Q: What does rev-vdW-DF2 give for F loss from SiF3CH3* to give SiF2CH3* and F* on the Si-terminated (210) facet of HfSi (axis convention b < c < a) (remark: DFT didn't follow the whole path)?
A: The Si-F distance in the transition state (breaking bond) is 2.22 Å, the magnitude of the transition state's imaginary frequency (rigid slab) is 73 cm-1, the net Bader charge on the adsorbate in the transition state is -0.83 e and the zero-point correction to the forward barrier is -0.05 eV.